Computed values

Task: estimate the DFT (PBE) result for a neutral V_Mg center (site 1 of 2) in rhombohedral ordered Mg0.75Zn0.25O (space group R-3m) (32-atom cell, from the pure elements).
Answer: energy of formation 7.5 eV